* TiSe3 (Cmcm, no. 63), cell parameters taken from TiS3: rVV10 lowest optical phonon at the zone centre (negative if imaginary) 58.06 cm⁻¹
* La4Ru4Si3Ge (I4mm, no. 107): PET-MAD-S 1.6 (machine-learned potential) lowest optical phonon at the zone centre (negative if imaginary) 74.49 cm⁻¹
* Ta2MoIr (P4/mmm, no. 123), cell parameters taken from Ta2MoCo: HSE06 (remark: doubtful: differences from other cells or methods may come from unequal k-meshes, smearings or other settings) lowest optical phonon at the zone centre (negative if imaginary) 121.1 cm⁻¹
* Mo3Au2 (I4/mmm, no. 139): HSE06 lowest optical phonon at the zone centre (negative if imaginary) 102.4 cm⁻¹
* Al4AsSbBi2 (P2/m, no. 10), under 1 GPa pressure: PBEsol lowest optical phonon at the zone centre (negative if imaginary) -32.29 cm⁻¹
* NiAl3 (C2/m), -1% uniaxial strain along [100]: PET-OMAD-S (machine-learned potential) lowest optical phonon at the zone centre (negative if imaginary) 114.2 cm⁻¹
* Cs3F2I (P-3m1, no. 164): r2SCAN lowest optical phonon at the zone centre (negative if imaginary) 38.96 cm⁻¹, mean electronic relative permittivity 2.589, long-wavelength refractive index (mean over directions) 1.609, birefringence (extraordinary less ordinary index) 0.010
* ScZrN2 (P4/mmm, no. 123), uniaxially strained by -1.5% along [110], zero transverse strain: HSE06 lowest optical phonon at the zone centre (negative if imaginary) 249.8 cm⁻¹